Simulation summary

Within r2SCAN, a (201)-oriented surface of tetragonal ZrNi4P2 in P4_2/mnm, no. 136 (without spin polarization) is found to have a γ_surf of 1.98 J/m2.